At the r2SCAN level, TaZn2Al (space group P4/mmm) shows an imaginary dielectric function ε2 (interband only) at 3 eV of 15 and an imaginary dielectric function ε2 (interband only) at 5 eV of 13.

According to r2SCAN, MgNi₃Al₂ (space group P4/mmm, tetragonal) has an imaginary dielectric function ε2 (interband only) at 3 eV of 9.4 and an imaginary dielectric function ε2 (interband only) at 5 eV of 7.5.

According to r2SCAN, LaPd₄In₂Sn (space group R3̄m, rhombohedral) has an imaginary dielectric function ε2 (interband only) at 3 eV of 9.0 and an imaginary dielectric function ε2 (interband only) at 5 eV of 6.6.

At the r²SCAN+rVV10 level, Pd₅SbSe₂ (space group I4/mmm, tetragonal) shows an imaginary dielectric function ε2 (interband only) at 3 eV of 8.2 and an imaginary dielectric function ε2 (interband only) at 5 eV of 5.8.

According to r²SCAN+rVV10, ordered SnTe₀.₂Se₀.₈ (space group C2/m, monoclinic) has an imaginary dielectric function ε2 (interband only) at 3 eV of 18 and an imaginary dielectric function ε2 (interband only) at 5 eV of 3.7.

According to r2SCAN, Sr₃Rh₄Ge₄ (space group Immm, orthorhombic) has an imaginary dielectric function ε2 (interband only) at 3 eV of 8.7 and an imaginary dielectric function ε2 (interband only) at 5 eV of 3.9.

According to r2SCAN, Sc₂Si₃ (space group Fdd2, orthorhombic) has an imaginary dielectric function ε2 (interband only) at 0.5 eV of 48, an imaginary dielectric function ε2 (interband only) at 0.75 eV of 59, an imaginary dielectric function ε2 (interband only) at 1 eV of 48, an imaginary dielectric function ε2 (interband only) at 1.25 eV of 37, an imaginary dielectric function ε2 (interband only) at 1.5 eV of 30 and an imaginary dielectric function ε2 (interband only) at 2 eV of 25.

According to r2SCAN, LaPd₂CuGa₂ (space group Cmmm, orthorhombic) has an imaginary dielectric function ε2 (interband only) at 3 eV of 9.2 and an imaginary dielectric function ε2 (interband only) at 5 eV of 7.9.